With PBE+D3(BJ), we obtain for a 2D slab of tetragonal BaSnF4 (layer number N = 1) a cleavage energy of 0.27 J/m2.
Calculations on CaAg [#166] with PET-OMat-S (machine-learned potential) yield a bulk modulus of 36 GPa.
With r²SCAN, we obtain for the (11-20) surface of AlBN2 [P3m1] (12.8 Å film) an electron affinity of 2.34 eV.
With PBEsol, we obtain for Zn2Al5 [#12] a density of states within about 0.2 eV of the Fermi level of 0.379 states/eV per atom.
Calculations on the (100) surface of Mo3Ag2 [C2/m] (20.4 Å film) with LDA yield a calculated band gap of 0.00 eV.
Calculations on Cs2ZnCdCl3Br3 [#156] with PBE yield an energy of mixing from Cs2Cd2Cl3Br3 and Cs2Zn2Cl3Br3 in the P-6m2 structure of 3.013 meV/atom.
With PBE, we obtain for a (010) slab of Ta2VCN2 [#38] (t_film = 9.0 Å) a density of states within about 0.2 eV of the Fermi level of 0.787 states/eV per atom.
With r²SCAN, we obtain for ThNiIn [#189] a formation energy of -0.53 eV/atom.
Calculations on Al3GaP4 [P-43m] with revPBE yield a volume of 21.3 Å³/atom.
With PBE, we obtain for a bismuth dopant on a chromium site in BaCrO2 [#123] (on 1 of 8 sublattice sites) (remark: doubtful) a substitution energy of 1.50 eV.
Calculations on Si substituting for P in SbPO4 [P21/m] (1 in 4) with PBE+D3(BJ) (remark: doubtful: the moment doesn't fit the electron count, so bands are partly filled on this k-mesh) yield a net spin moment of the cell of 0.629 μB and a largest spin moment on one atom of 0.110 μB.
Calculations on a (100) slab of marcasite-type CuSe2 (t_film = 12.7 Å) with PBE yield a work function of 5.03 eV.
With PBE, we obtain for MgCd2ZnTe4 [#8] a lattice constant a of 15.19 Å, a lattice constant b of 4.582 Å, a lattice constant c of 7.951 Å, a density of 5.026 g/cm³, a mean distance to the nearest neighbour of 2.762 Å and a β of the conventional cell of 99.97 °.
With r²SCAN, we obtain for ZnHg8S3Te6 [#157] an energy of mixing from Hg3STe2 and Zn3STe2 in the P3m1 structure of 8.164 meV/atom.
With PBEsol, we obtain for a silicon dopant on an antimony site in Al5As4Sb [#82] (on 1 of 4 sublattice sites) (remark: doubtful: it includes the strain energy of another functional's geometry) a substitution energy of 1.33 eV.
With revPBE, we obtain for a neutral cadmium interstitial in inverse spinel Cd2SnO4 [#74] (28-atom supercell, referenced to the pure elements) (remark: doubtful: it includes the strain energy of another functional's geometry) a formation energy of 2.58 eV.